Calculated properties

AsGeLiTh [P4/nmm, #129]
functional: r2SCAN
mass density: 7.55 g/cm³
E_compound − E_competing phases: 25 meV/atom
E_coh: 4.55 eV/atom
DOS(E_F): 0.16 per eV per atom

thorium(III) chloride [P63/m, #176], spin-restricted
functional: r²SCAN+rVV10
mass density: 5.45 g/cm³
E_coh: 4.93 eV/atom
DOS(E_F): 0.268 per eV per atom

Cl3Hg3P [P-3m1, #164]
functional: r²SCAN+rVV10
mass density: 6.69 g/cm³
E_compound − E_competing phases: 37 meV/atom
E_coh: 2.01 eV/atom

MoNb2Sn [P42/mmc, #131]
functional: r2SCAN
mass density: 9.32 g/cm³
E_compound − E_competing phases: -17 meV/atom
E_coh: 5.63 eV/atom
DOS(E_F): 0.46 per eV per atom

lead monoxide [P63/mmc, #194]
functional: r2SCAN
mass density: 10.36 g/cm³
E_compound − E_competing phases: 333 meV/atom
DOS(E_F): 0.02 per eV per atom
experiment: PbO (litharge (red), P4/nmm): density = 9.335 g/cm³

AgMo2O8Sc [P-3m1, #164]
functional: r2SCAN
mass density: 4.20 g/cm³
E_compound − E_competing phases: 24 meV/atom
E_coh: 5.66 eV/atom

scheelite-type sodium lanthanum double tungstate [I-4, #82]
functional: r2SCAN
mass density: 6.57 g/cm³
E_compound − E_competing phases: -33 meV/atom
E_coh: 6.39 eV/atom

lithium zinc orthogermanate [Pc, #7]
functional: r²SCAN+rVV10
mass density: 4.21 g/cm³
E_compound − E_competing phases: -21 meV/atom
E_coh: 4.62 eV/atom

CI2Y2 [P-3m1, #164]
functional: r²SCAN+D4
mass density: 5.39 g/cm³
E_compound − E_competing phases: -11 meV/atom

Cd(HCO2)2 [Imm2, #44]
functional: r2SCAN
mass density: 3.04 g/cm³
E_compound − E_competing phases: 220 meV/atom
E_coh: 4.56 eV/atom

Ca3Ga2P4 [C2/c, #15]
functional: r2SCAN
mass density: 3.18 g/cm³
E_compound − E_competing phases: -3 meV/atom
E_coh: 3.88 eV/atom
experiment: density = 3.174 g/cm³ (monoclinic, single crystal, 200 K, X-ray density)

GaPt [P63/mmc, #194]
functional: r2SCAN
mass density: 13.04 g/cm³
E_compound − E_competing phases: -72 meV/atom
E_coh: 4.97 eV/atom
DOS(E_F): 0.23 per eV per atom

Ag2Ba2Te3 [R-3m, #166]
functional: r²SCAN+rVV10
mass density: 6.07 g/cm³
E_compound − E_competing phases: 30 meV/atom
E_coh: 3.84 eV/atom

NaNb2PTe2 [P-3m1, #164]
functional: PBE
mass density: 5.94 g/cm³
E_compound − E_competing phases: 104 meV/atom
E_coh: 4.57 eV/atom
DOS(E_F): 0.34 per eV per atom

Ni2Zn3 [P4/m, #83]
functional: r2SCAN
mass density: 8.69 g/cm³
E_compound − E_competing phases: 27 meV/atom
E_coh: 2.95 eV/atom
DOS(E_F): 0.40 per eV per atom

vacancy-ordered double perovskite cesium hexachlorotellurate [Fm-3m, #225]
functional: r²SCAN+rVV10
mass density: 3.60 g/cm³
E_compound − E_competing phases: -107 meV/atom
E_coh: 2.94 eV/atom
experiment: density = 3.5 g/cm³

CoLaN3 [C2/m, #12]
functional: r2SCAN
mass density: 5.07 g/cm³
E_compound − E_competing phases: 36 meV/atom
E_coh: 5.21 eV/atom

F2O3ScTa [Cc, #9]
functional: r2SCAN
mass density: 5.99 g/cm³
E_compound − E_competing phases: 43 meV/atom
E_coh: 6.78 eV/atom

AgGaMg [Pnma, #62]
functional: r2SCAN
mass density: 6.23 g/cm³
E_compound − E_competing phases: 19 meV/atom
E_coh: 2.61 eV/atom
DOS(E_F): 0.23 per eV per atom

HgPt3Se2 [R-3m, #166]
functional: r²SCAN+D4
mass density: 11.15 g/cm³
E_compound − E_competing phases: 214 meV/atom
DOS(E_F): 0.36 per eV per atom

Cs3H(SH)2 [C2/m]
functional: r2SCAN
mass density: 3.50 g/cm³
E_compound − E_competing phases: 72 meV/atom
E_coh: 2.61 eV/atom

AuGaS2 [R-3m, #166]
functional: r²SCAN+rVV10
mass density: 6.92 g/cm³
E_coh: 3.74 eV/atom

Sn3(BO3)F3 [R3]
functional: r²SCAN+rVV10
mass density: 5.03 g/cm³
E_compound − E_competing phases: 135 meV/atom
E_coh: 4.85 eV/atom

thallium indium sulfide [R-3m, #166]
functional: r2SCAN
mass density: 6.56 g/cm³
E_compound − E_competing phases: -18 meV/atom
E_coh: 3.30 eV/atom